{"formula": "hydroxylated monoclinic HfO2(-111), with 2.3 terminal OH and 2.3 bridging OH per nm²", "case": "band of the bend of OH bonded to two Hf (the highest in wavenumber of 4 such; one mode per cell) at the reacting site after the step O-H* + RuCp2 → O-Ru(C5H5)* + CpH, 1.3 nm² cell", "xc": "DFT (PBEsol)", "remark": "not checked against measurements; the product may have lower forms", "infrared intensity (per cell, field normal to the surface) [km/mol]": 0.0}
{"formula": "α-cristobalite SiO2(101) with a single-silanol density of 4.9 nm⁻²", "case": "band of the C-C stretch of CH3 bonded to C (mixed with the antisymmetric N-C stretch of CH2 bonded to C and N; rock of CH3 bonded to C; one mode per cell) at the reacting site after the step O-SiMe3* + SiH2(NEt2)2 → O-SiH2(NEt2)* + SiMe3(NEt2) (earlier: SiMe3(NMe2) binds at O-H and loses NMe2 as HNMe2), 1.6 nm² cell", "xc": "rev-vdW-DF2", "remark": "not checked against measurements; the product may have lower forms", "infrared intensity (per cell, field normal to the surface) [km/mol]": 2.9}
{"formula": "otherwise H-covered Si(110)", "case": "band of the bend of SiH bonded to three Si (4 modes per cell) beside the reacting site before the step SiH2Cl2(g) → SiH2Cl* + Cl* (at two bonded surface atoms (bare Si and bare Si)), 1.3 nm² cell", "xc": "rev-vdW-DF2", "remark": "not checked against measurements", "infrared intensity (per cell, field normal to the surface) [km/mol]": 2.3}
{"formula": "clean germanium (100) surface with p(2×2) dimer buckling", "case": "band of the rock of CH3 bonded to N (mixed with the rock of CH3 bonded to C; the lower in wavenumber of 2 such; 4 modes per cell) at the reacting site after the step Hf(NEtMe)4 → Hf(NEtMe)3* + NEtMe*, 1.3 nm² cell", "xc": "DFT (PBEsol)", "remark": "not checked against measurements; another conformer than in r2SCAN+rVV10; the product may have lower forms; rough, from few k-points", "infrared intensity (per cell, summed over both in-plane directions) [km/mol]": 95}
{"formula": "clean Ru(0001)", "case": "band of the bend of CH bonded to two C, Pt and Ru (the 6th highest in wavenumber of 8 such; one mode per cell) at the reacting site after the step Pt(MeCp)Me3 → C9H15Pt* + H* (Pt(MeCp)Me3 dissociates at a C-H bond of the ring's methyl), 1.0 nm² cell", "xc": "DFT (PBEsol)", "remark": "not checked against measurements; the product may have lower forms", "infrared intensity (per cell, field normal to the surface) [km/mol]": 0.0}
{"formula": "amorphous InGaZnO4 with a surface OH density of 6.9 nm⁻²", "case": "band of the Ga-O stretch of OH bonded to Ga (the lower in wavenumber of 2 such; one mode per cell) at the reacting site before the step O-H* + O-AlMe2* → (O)2AlMe* + CH4 (earlier: AlMe3 monomer binds at O-H and loses Me as CH4), 1.2 nm² cell", "xc": "rev-vdW-DF2", "remark": "not checked against measurements; one small patch, and a learned potential made the glass", "infrared intensity (per cell, field normal to the surface) [km/mol]": 6.3}
{"formula": "β-Si3N4(0001) covered with NH2 (6.0 nm⁻²) and NH (6.0 nm⁻²)", "case": "band of the Si-C stretch of CH3 bonded to Si (mixed with the skeletal bend at Si bonded to C and three N; symmetric Si-N stretch of NH bonded to two Si; the higher in wavenumber of 2 such; one mode per cell) at the reacting site after the step N-H* + SiMe2(NMe2)2 → N-SiMe(NMe2)2* + CH4, 1.5 nm² cell", "xc": "r²SCAN+rVV10", "remark": "not checked against measurements; the product may have lower forms", "infrared intensity (per cell, field normal to the surface) [km/mol]": 0.9}
{"formula": "clean Mo(110)", "case": "band of the symmetric Mo-N stretch of NH2 bonded to two Mo (one mode per cell) at the reacting site after the step NH3 → NH2* + H* (NH3 dissociates at a bond to H), 1.1 nm² cell", "xc": "DFT (PBEsol)", "remark": "not checked against measurements; the product may have lower forms", "infrared intensity (per cell, field normal to the surface) [km/mol]": 0.6}